| Formula | Case | Method | Remark | Result |
|---|---|---|---|---|
| isolated neutral Mg–Ir atom pair | most stable electronic state found, E = 0 for the dissociated atoms | scalar-relativistic ωB97M-V | not checked against measurements | interaction potential at an internuclear distance of 0.25 Å 8736.5 eV; interaction potential at an internuclear distance of 0.3 Å 5571.5 eV; interaction potential at an internuclear distance of 0.35 Å 3737.1 eV; interaction potential at an internuclear distance of 0.4 Å 2607.5 eV; interaction potential at an internuclear distance of 0.45 Å 1863.4 eV; interaction potential at an internuclear distance of 0.5 Å 1351.0 eV |
| α-alumina | Rhᵢ, total magnetization (μB): 0 for q = +3, 1 for q = +2, metastable minimum for q = +2 | DFT (r2SCAN) | such values missed their lab check | structural relaxation energy of the q = +3 state from the atomic positions of the q = +2 state 1.47 eV; mean number of phonons emitted (Huang–Rhys factor) on relaxing in charge state +3 from the charge +2 geometry 19; accepting-mode phonon energy ħΩ for charge state +3, along the +3/+2 configuration coordinate 68 meV; structural relaxation energy of the q = +2 state from the atomic positions of the q = +3 state 1.53 eV; mean number of phonons emitted (Huang–Rhys factor) on relaxing in charge state +2 from the charge +3 geometry 21; accepting-mode phonon energy ħΩ for charge state +2, along the +3/+2 configuration coordinate 65 meV |